[r²SCAN+D3(BJ)-ATM+SOC] Sr3Au4Cu2(110) (space group C2/m, monoclinic), film thickness 8.3 Å: work function Φ = 2.99 eV
[r²SCAN] Y3Fe4Ga4(001) (space group I-43m, cubic), film thickness 3.6 Å: work function Φ = 4.64 eV
[r²SCAN] Fe2CuAl3, (110)-oriented slab, ≈8 Å thick, Cu → Au substitution at the outermost Cu sites: work function Φ = 4.85 eV
[r²SCAN+rVV10] Mn2AlSi(110) (space group P4/mmm, tetragonal), film thickness 8.1 Å: work function Φ = 4.71 eV
[r²SCAN+SOC] Sr2Pt2Sn (space group C2/c), (010) surface, 8.9 Å film: work function Φ = 3.16 eV
[GGA-PBEsol] SrCa2MgAu4(10-10) (space group R-3m, rhombohedral), film thickness 5.7 Å: work function Φ = 3.07 eV
[r²SCAN] Ir8Rh, (100)-oriented slab, film thickness ~8 Å, {110}-oriented with respect to the parent cubic axes: work function Φ = 4.91 eV
[rVV10] NbFeSe2 (space group P21/c, monoclinic), 2D sheet, 1 ML: work function Φ = 4.74 eV